First-principles data

In₃Ir₂ZrY₂ [No. 38] was studied in r²SCAN, where its mean atoms-in-molecules (AIM) basin volume for Y equals 15.1 Å³, its mean atoms-in-molecules (AIM) basin volume for Zr equals 14.6 Å³, its mean atoms-in-molecules (AIM) basin volume for Ir equals 26.7 Å³ and its mean atoms-in-molecules (AIM) basin volume for In equals 25.9 Å³.

Cu₃Ni [No. 166] was studied in r²SCAN, where its electronic DOS at the Fermi energy equals 0.43 per eV per atom.

Within r²SCAN, BaAg6Zn2 [P4/mmm] is found to have an interband ε2 averaged over 800–2500 nm of 44.

Within r²SCAN, La₃SrO₄Se₃ [No. 38] is found to have a mean atomic volume of 22 Å3/atom.

Within r2SCAN+U, Ru₂NiSrO₈ [No. 12] is found to have a mean atoms-in-molecules (AIM) basin volume for Sr of 17.8 Å³, a mean atoms-in-molecules (AIM) basin volume for Ni of 8.5 Å³, a mean atoms-in-molecules (AIM) basin volume for Ru of 12.5 Å³ and a mean atoms-in-molecules (AIM) basin volume for O of 15.4 Å³.

Within r²SCAN, Co₂Ca₂GeN [No. 71] is found to have a mean atomic volume of 17 Å3/atom.

Ru₃FeV₂ [No. 123] was studied in r²SCAN, where its magnetic moment per atom equals 0.6 μB/atom.

C₁₂H₈N₄Nd₂O₁₄ [No. 15] was studied in r2SCAN+rVV10, where its stiffness coefficient c44 equals 22.2 GPa, its stiffness coefficient c55 equals 9.6 GPa, its stiffness coefficient c66 equals 8.3 GPa, its stiffness coefficient c15 equals 9.8 GPa, its stiffness coefficient c25 equals 0.0 GPa and its stiffness coefficient c35 equals -1.8 GPa.

Within r²SCAN, BaSrCu2P2 [P-3m1] is found to have a reflectivity at 450 nm of 41 %, a reflectivity at 550 nm of 41 %, a reflectivity at 633 nm of 37 % and a reflectivity at 650 nm of 37 %.

Within r2SCAN+rVV10, ThLi₂Cs₂Te₄ [No. 12] is found to have an energy separation between the two highest valence bands of 0.01 eV.

The 119Sn Mössbauer spectrum of LaSnGe2 [P4/mmm] was studied in r²SCAN, where its Sn isomer shift relative to CaSnO₃ or SnO₂ equals 2.41 mm/s, its Sn Mössbauer ΔEQ equals -1.19 mm/s, its EFG Vzz (Sn) equals 14.4 ×10²¹ V/m² and its asymmetry parameter of the electric field gradient at Sn equals 0.00.

In₆RhBa [No. 123] was studied in r²SCAN, where its modulus of rigidity (G) equals 27.0 GPa, its Young modulus equals 70.2 GPa, its Poisson's ratio equals 0.30, its density equals 7.37 g/cm³, its bulk modulus equals 57.6 GPa and its universal anisotropy index A^U equals 0.05.

Within r2SCAN+rVV10, YLa₂P₂ [No. 127] is found to have a bare plasma frequency ωpl of 2.77 eV, a Fermi-surface rms average of vF of 3.06 ×10⁵ m/s, an interconnect figure of merit ρλ of 21.8 ×10⁻¹⁶ Ω m², a lowest plasma frequency ωp of 2.51 eV, an ωp,max of 3.23 eV and a ρ × λ (best axis) of 16.7 ×10⁻¹⁶ Ω m².

Within r2SCAN+rVV10, half-Heusler yttrium platinum bismuthide is found to have an occupation n_4d per Y atom of 2.1, an occupied Y 4d band centre relative to EF of -2.99 eV, an occupation n_5d per Pt atom of 9.0, an occupied Pt 5d band centre relative to EF of -3.81 eV, an occupation n_6s per Bi atom of 1.7 and an occupied Bi 6s band centre relative to EF of -11.81 eV.

Within r²SCAN, Ba4Zn3 [R-3m] is found to have a mean atoms-in-molecules (AIM) basin volume for Ba of 36.0 Å³ and a mean atoms-in-molecules (AIM) basin volume for Zn of 42.8 Å³.

Within r²SCAN, Ir₄MgLa₂Sb₃ [No. 115] is found to have a real part of the relative permittivity at 633 nm of 5.5 and an absorptive part ε2 of the complex permittivity for 633 nm light of 17.